Simulation summary

Q: What does r2SCAN give for SnSi3C (Imm2)?
A: The lattice constant a is 3.699 Å, the lattice constant b is 3.752 Å and the lattice constant c is 26.47 Å.

Q: What does WC give for the (110) surface plane of Y5ScAl4 (P4/mmm) (7.5 Å thick film)?
A: The work function is 3.02 eV.

Q: What does TM give for Sn_Sb in SrMn2Sb2 (P-3m1) (1 of 12 replaced) (remark: doubtful)?
A: The net spin moment of the cell is 0.190 μB and the largest spin moment on one atom is 4.042 μB.

Task: estimate the LDA result for YSc3Te8 (C2) (remark: doubtful: it includes the strain energy of another functional's geometry).
Answer: energy of mixing from ScTe2 and YTe2 in the Immm structure 9.632 meV/atom

Q: What does PBEsol give for the (100) surface plane of CaIr2SiGe (P4/nmm) (4.1 Å thick film)?
A: The density of states within about 0.2 eV of the Fermi level is 0.514 states/eV per atom.

Q: What does r2SCAN give for neutral Y_Al in YNb2Al4 (I4/mmm) (simulation box of 28 atoms)?
A: The mean outward shift of the defect site's first shell of neighbours is 0.091 Å and the largest shift of a host atom is 0.260 Å.

Task: estimate the HSE06 result for the (100) surface plane of Cu2GeSeTe2 (Imm2) (6.4 Å thick film).
Answer: ionization energy 5.14 eV

Q: What does HISS+SOC give for Ta2Ru (P4/mmm)?
A: The density of states within about 0.2 eV of the Fermi level is 0.407 states/eV per atom.

Task: estimate the r2SCAN result for neutral Au_Sc in ScNi2Au (P4/mmm) (simulation box of 32 atoms).
Answer: mean outward shift of the defect site's first shell of neighbours 0.013 Å and largest shift of a host atom 0.022 Å

Task: estimate the r2SCAN result for Co2Cu4AgAl (Pmm2).
Answer: density of states within about 0.4 eV of the Fermi level 0.405 states/eV per atom and largest spin moment on one atom 1.828 μB

Q: What does rev-vdW-DF2 give for a neutral Pt vacancy (next to 6 Al and 3 Hf) in HfPtAl (P31m) (27-atom cell, from the pure elements) (remark: doubtful: it includes the strain energy of another functional's geometry)?
A: The formation energy is 3.49 eV.

Task: estimate the r2SCAN result for RhCu2Al3 (P4/mmm).
Answer: density of states within about 0.2 eV of the Fermi level 0.336 states/eV per atom

Q: What does MACE-MPA-0 (machine-learned potential) give for PtAg2Cu4 (R3m)?
A: The shear modulus (Hill average) is 42.91 GPa, the Young's modulus (Hill average) is 115.6 GPa, the elastic constant C11 is 211.1 GPa, the elastic constant C12 is 102.5 GPa, the elastic constant C13 is 79.27 GPa and the elastic constant C33 is 196.7 GPa.

Q: What does PBEsol give for the (110) surface plane of Mn3Au4 (I4/mmm) (9.3 Å thick film) (remark: not the ground state)?
A: The computed band gap is 0.00 eV.

Q: What does AM05 give for Pb_Pt in platinum ditelluride (PtTe2) (P-3m1) (1 of 9 replaced)?
A: The density of states within about 0.4 eV of the Fermi level is 0.423 states/eV per atom.

Q: What does r2SCAN give for neutral C_i in Nb2Pd9Sb (P4/mmm) (simulation box of 24 atoms)?
A: The largest shift of a host atom is 0.254 Å.